According to HSE, elpasolite F6K2NaSc (space group Fm-3m) has a calculated bandgap of 9.0 eV.